DFT results

crystal, space group, case, theory, remark, result
Pb6S2Se3Te, P-3m1, "In substituting for Pb (site 1 of 3), 1 in 24", DFT-HSE06, -, calculated HOMO-LUMO energy gap ΔE_HL 0.000 eV
SnGe₂Si₄, "R3m, no. 160", "neutral silicon vacancy (V_Si) (site 5 of 8), supercell size: 42 atoms", GFN1-xTB (tight binding), doubtful: a label or description may not fit the structure that was computed, calculated HOMO-LUMO energy gap ΔE_HL 0.000 eV
2H-WTe2, P63/mmc, "Se substituting for W, 5.56% Se", vdW-DF-C09, -, calculated HOMO-LUMO energy gap ΔE_HL 0.000 eV
In2Al4N3P3, P3m1, "neutral Al vacancy (site 3 of 4), 48-atom cell", DFT-HSE06, -, calculated HOMO-LUMO energy gap ΔE_HL 0.000 eV
copper gallium aluminum telluride CuGa₄AlTe₈, "P4̄2m, no. 111", "substitutional silicon on the gallium site (Si_Ga), site fraction 1/8", DFT (LDA), -, calculated HOMO-LUMO energy gap ΔE_HL 0.000 eV
Bi₂Sb₂SeTe₅, "C2/m, no. 12", -, DFT (LDA), -, calculated HOMO-LUMO energy gap ΔE_HL 0.000 eV
tiemannite (HgSe), -, "substitutional rhenium on the mercury site (Re_Hg), site fraction 1/16", DFT-r2SCAN, "doubtful: the moment doesn't fit the electron count, so bands are partly filled on this k-mesh", calculated HOMO-LUMO energy gap ΔE_HL 0.000 eV
K-Cd-Bi compound K₄CdBi₂, "R3̄m, no. 166", "neutral cadmium vacancy (V_Cd), supercell size: 28 atoms", DFT-HSE06, -, calculated HOMO-LUMO energy gap ΔE_HL 0.455 eV; total spin magnetic moment of the cell 0.000 Bohr magnetons; largest single-site spin moment (m_max) 0.000 Bohr magnetons
Sn5Ge2Si9, P1, "neutral Sn vacancy (site 5 of 5), 32-atom cell", DFT-r2SCAN, -, calculated HOMO-LUMO energy gap ΔE_HL 0.000 eV
Sc-Ru-Zn compound Sc₄RuZn, "P4/mmm, no. 123", "neutral zinc antisite on the ruthenium site (Zn_Ru), supercell size: 24 atoms", DFT-HSE06, -, calculated HOMO-LUMO energy gap ΔE_HL 0.000 eV
2H beta-GaSe, -, "substitutional palladium on the gallium site (Pd_Ga), site fraction 1/16", HSE06+D3(BJ), -, calculated HOMO-LUMO energy gap ΔE_HL 0.000 eV
lanthanum zirconium oxide La₂ZrO₅, "Cmcm, no. 63", "neutral lanthanum vacancy (V_La), supercell size: 32 atoms", DFT-HSE06, -, calculated HOMO-LUMO energy gap ΔE_HL 2.542 eV; total spin magnetic moment of the cell 1 Bohr magnetons; largest single-site spin moment (m_max) 0.694 Bohr magnetons